DFT results

Q: What does scalar-relativistic r²SCAN give for the Tc–Cs pair (neutral atoms, isolated) (lowest electronic state found, relative to the separate atoms) (remark: not checked against measurements; r2SCAN's free Tc atom has a configuration that isn't the lowest in CCSD(T))?
A: The pair interaction energy at an interatomic distance of 1.1 Å is 178.2 eV, the pair interaction energy at an interatomic distance of 1.2 Å is 117.9 eV, the pair interaction energy at an interatomic distance of 1.3 Å is 77.73 eV, the pair interaction energy at an interatomic distance of 1.4 Å is 51.10 eV, the pair interaction energy at an interatomic distance of 1.5 Å is 33.47 eV and the pair interaction energy at an interatomic distance of 1.6 Å is 21.74 eV.

Q: What does scalar-relativistic LDA give for the Pd–Pb pair (neutral atoms, isolated) (lowest electronic state found, relative to the separate atoms) (remark: not checked against measurements; lacks spin-orbit coupling, which matters here)?
A: The pair interaction energy at an interatomic distance of 1.2 Å is 130.7 eV, the pair interaction energy at an interatomic distance of 1.3 Å is 84.26 eV, the pair interaction energy at an interatomic distance of 1.4 Å is 53.76 eV, the pair interaction energy at an interatomic distance of 1.5 Å is 33.39 eV, the pair interaction energy at an interatomic distance of 1.6 Å is 19.80 eV and the pair interaction energy at an interatomic distance of 1.8 Å is 5.115 eV.

Q: What does scalar-relativistic MP2 give for the Cl–Tc pair (neutral atoms, isolated) (lowest electronic state found, relative to the separate atoms) (remark: not checked against measurements; less sure, as one determinant describes the pair poorly)?
A: The pair interaction energy at an interatomic distance of 2 Å is -2.655 eV.

Task: estimate the scalar-relativistic CCSD(T) result for an isolated pair of neutral Br and Tl atoms (lowest electronic state found, relative to the separate atoms) (remark: not checked against measurements).
Answer: pair interaction energy at an interatomic distance of 0.5 Å 3370.5 eV, pair interaction energy at an interatomic distance of 0.6 Å 1809.8 eV, pair interaction energy at an interatomic distance of 0.7 Å 1054.4 eV, pair interaction energy at an interatomic distance of 0.8 Å 641.1 eV, pair interaction energy at an interatomic distance of 0.9 Å 395.0 eV and pair interaction energy at an interatomic distance of 1 Å 246.4 eV

Q: What does scalar-relativistic LDA give for the F–Cs pair (neutral atoms, isolated) (lowest electronic state found, relative to the separate atoms) (remark: not checked against measurements)?
A: The pair interaction energy at an interatomic distance of 1.8 Å is -4.141 eV and the pair interaction energy at an interatomic distance of 2 Å is -5.659 eV.

Task: estimate the scalar-relativistic r²SCAN result for the Ca–Ga pair (neutral atoms, isolated) (lowest electronic state found, relative to the separate atoms) (remark: not checked against measurements).
Answer: pair interaction energy at an interatomic distance of 1.1 Å 64.63 eV, pair interaction energy at an interatomic distance of 1.2 Å 43.13 eV, pair interaction energy at an interatomic distance of 1.3 Å 29.08 eV, pair interaction energy at an interatomic distance of 1.4 Å 19.88 eV, pair interaction energy at an interatomic distance of 1.5 Å 13.79 eV and pair interaction energy at an interatomic distance of 1.6 Å 9.690 eV

Task: estimate the scalar-relativistic Hartree-Fock result for the Na–Fe pair (neutral atoms, isolated) (lowest electronic state found, relative to the separate atoms) (remark: not checked against measurements).
Answer: pair interaction energy at an interatomic distance of 1 Å 57.69 eV, pair interaction energy at an interatomic distance of 1.1 Å 37.74 eV, pair interaction energy at an interatomic distance of 1.2 Å 25.13 eV, pair interaction energy at an interatomic distance of 1.3 Å 17.24 eV, pair interaction energy at an interatomic distance of 1.4 Å 12.24 eV and pair interaction energy at an interatomic distance of 1.5 Å 9.046 eV

Q: What does scalar-relativistic PBE0 give for an isolated pair of neutral Na and La atoms (lowest electronic state found, relative to the separate atoms) (remark: not checked against measurements)?
A: The pair interaction energy at an interatomic distance of 0.2 Å is 10772.1 eV, the pair interaction energy at an interatomic distance of 0.25 Å is 6637.0 eV, the pair interaction energy at an interatomic distance of 0.3 Å is 4406.0 eV, the pair interaction energy at an interatomic distance of 0.35 Å is 3039.9 eV, the pair interaction energy at an interatomic distance of 0.4 Å is 2136.1 eV and the pair interaction energy at an interatomic distance of 0.45 Å is 1540.2 eV.

Q: What does scalar-relativistic LDA give for the N–Rb pair (neutral atoms, isolated) (lowest electronic state found, relative to the separate atoms) (remark: not checked against measurements)?
A: The pair interaction energy at an interatomic distance of 0.45 Å is 759.0 eV, the pair interaction energy at an interatomic distance of 0.5 Å is 563.0 eV, the pair interaction energy at an interatomic distance of 0.6 Å is 328.9 eV, the pair interaction energy at an interatomic distance of 0.7 Å is 198.8 eV, the pair interaction energy at an interatomic distance of 0.8 Å is 119.0 eV and the pair interaction energy at an interatomic distance of 0.9 Å is 70.07 eV.

Task: estimate the scalar-relativistic PBE0 result for an isolated pair of neutral Cr and Ni atoms (lowest electronic state found, relative to the separate atoms) (remark: not checked against measurements).
Answer: pair interaction energy at an interatomic distance of 0.25 Å 7341.5 eV, pair interaction energy at an interatomic distance of 0.3 Å 4722.4 eV, pair interaction energy at an interatomic distance of 0.35 Å 3208.4 eV, pair interaction energy at an interatomic distance of 0.4 Å 2279.1 eV, pair interaction energy at an interatomic distance of 0.45 Å 1603.3 eV and pair interaction energy at an interatomic distance of 0.5 Å 1117.2 eV

Task: estimate the scalar-relativistic Hartree-Fock result for the Ca–Bi pair (neutral atoms, isolated) (lowest electronic state found, relative to the separate atoms) (remark: not checked against measurements; lacks spin-orbit coupling, which matters here).
Answer: pair interaction energy at an interatomic distance of 1.1 Å 144.4 eV, pair interaction energy at an interatomic distance of 1.2 Å 101.2 eV, pair interaction energy at an interatomic distance of 1.3 Å 71.55 eV, pair interaction energy at an interatomic distance of 1.4 Å 50.37 eV, pair interaction energy at an interatomic distance of 1.5 Å 35.70 eV and pair interaction energy at an interatomic distance of 1.6 Å 25.54 eV

Task: estimate the scalar-relativistic r²SCAN result for the Ni–Cd pair (neutral atoms, isolated) (lowest electronic state found, relative to the separate atoms) (remark: not checked against measurements).
Answer: pair interaction energy at an interatomic distance of 1.3 Å 38.36 eV, pair interaction energy at an interatomic distance of 1.4 Å 24.28 eV, pair interaction energy at an interatomic distance of 1.5 Å 15.28 eV, pair interaction energy at an interatomic distance of 1.6 Å 9.523 eV, pair interaction energy at an interatomic distance of 1.8 Å 3.506 eV and pair interaction energy at an interatomic distance of 2 Å 0.732 eV

Q: What does scalar-relativistic LDA give for an isolated neutral B–B atom pair (lowest electronic state found, relative to the separate atoms) (remark: not checked against measurements)?
A: The pair interaction energy at an interatomic distance of 0.25 Å is 440.6 eV, the pair interaction energy at an interatomic distance of 0.3 Å is 294.1 eV, the pair interaction energy at an interatomic distance of 0.35 Å is 203.1 eV, the pair interaction energy at an interatomic distance of 0.4 Å is 144.9 eV, the pair interaction energy at an interatomic distance of 0.45 Å is 106.7 eV and the pair interaction energy at an interatomic distance of 0.5 Å is 80.88 eV.

Task: estimate the scalar-relativistic LDA result for the As–Zr pair (neutral atoms, isolated) (lowest electronic state found, relative to the separate atoms) (remark: not checked against measurements).
Answer: pair interaction energy at an interatomic distance of 1.3 Å 41.78 eV, pair interaction energy at an interatomic distance of 1.4 Å 26.64 eV, pair interaction energy at an interatomic distance of 1.5 Å 15.91 eV, pair interaction energy at an interatomic distance of 1.6 Å 8.527 eV, pair interaction energy at an interatomic distance of 1.8 Å -0.096 eV and pair interaction energy at an interatomic distance of 2 Å -3.813 eV

Task: estimate the scalar-relativistic PBE0 result for the Cd–I pair (neutral atoms, isolated) (lowest electronic state found, relative to the separate atoms) (remark: not checked against measurements).
Answer: pair interaction energy at an interatomic distance of 2.4 Å -0.963 eV and pair interaction energy at an interatomic distance of 2.6 Å -1.343 eV

Q: What does scalar-relativistic CCSD(T) give for an isolated neutral Mg–Mg atom pair (lowest electronic state found, relative to the separate atoms) (remark: not checked against measurements)?
A: The pair interaction energy at an interatomic distance of 0.35 Å is 972.6 eV, the pair interaction energy at an interatomic distance of 0.4 Å is 698.1 eV, the pair interaction energy at an interatomic distance of 0.45 Å is 521.1 eV, the pair interaction energy at an interatomic distance of 0.5 Å is 404.5 eV, the pair interaction energy at an interatomic distance of 0.6 Å is 268.0 eV and the pair interaction energy at an interatomic distance of 0.7 Å is 163.0 eV.